{"formula": "wurtzite ZnO", "sg": "P63mc", "case": "Ir on Zn's site, charge +1, spin 1, about Cs symmetry, nucleus: Zn with 4 O at 1.96 to 1.99 Å, 3.19 Å from the atom with the most spin, mean of 2 alike", "xc": "r2SCAN on HSE06 geometries", "remark": "the isotropic part lacks core polarization", "a_iso(⁶⁷Zn) [MHz]": -2.74, "⁶⁷Zn dipolar hyperfine coupling T (A∥ = a_iso + 2T) [MHz]": -0.43}